Computed values

Compound	Space group	Method	Atomic volume [Å³/atom]
tetragonal LaRuNAs	P4/nmm, tetragonal	GGA-PBEsol	16.9